Calculated properties

compound, symmetry, theory, remark, Rb2CdCl2Br2–K2CdCl2Br2 mixing energy (I4/mmm endmembers as reference) [meV per atom]
K3RbCd2Cl4Br4, Amm2, PET-OMAD-S+D3(BJ) (machine-learned potential), doubtful: the cell and its end members may not have kept one structure, 0.595